Q: What does harmonic transition-state theory on r2SCAN+rVV10//rev-vdW-DF2 give for the reaction RuCp2* → Ru(cyclo[CCHCHCHCH])(Cp)* + H* on Ru(0001) precovered with 1.3 (Cp) per nm² (slab area 1.59 × 10⁻¹⁴ cm² per cell) (remark: the same calculation in rev-vdW-DF2 missed its lab check on clean surfaces' barriers; any barrier to entering the layer is left out; may be too fast, as any rise to the separated fragments isn't counted)?
A: The log10 of the reaction probability per collision from the gas (300 °C, if the layer doesn't block it) is 0.0.

Task: estimate the harmonic transition-state theory on RPBE//rev-vdW-DF2 result for the reaction CoCp2* → Co(cyclo[CCHCHCHCH])(Cp)* + H* on Co/Si-terminated CoSi(100) precovered with 20.5 Co per nm² (slab area 1.56 × 10⁻¹⁴ cm² per cell) (remark: may include the slab's own magnetism; may be too fast, as any rise to the separated fragments isn't counted).
Answer: log10 of the reaction probability per collision from the gas (300 °C) -10.9

Task: estimate the harmonic transition-state theory on r2SCAN+rVV10//rev-vdW-DF2 result for MoBr4* → MoBr3* + Br* on Mo(110) precovered with 5.3 I/nm² (slab area 1.12 × 10⁻¹⁴ cm² per cell) (remark: the same calculation in rev-vdW-DF2 missed its lab check on clean surfaces' barriers; the barrier may be too high, as the path starts above the reactants' lowest state; the layer rearranges into a higher form than its reference, and a lower one may exist; the barrier may be too low, as DFT didn't follow the whole path).
Answer: log10 of the reaction probability per collision from the gas (300 °C, if the layer doesn't block it) 0.0

Task: estimate the harmonic transition-state theory on RPBE//rev-vdW-DF2 result for the dissociation of adsorbed HCl into adsorbed Cl and H on Rh(111) with 6.0 preadsorbed I atoms per nm² (slab area 1.01 × 10⁻¹⁴ cm² per cell) (remark: any barrier to entering the layer is left out).
Answer: log10 of the reaction probability per collision from the gas (300 °C, if the layer doesn't block it) -6.0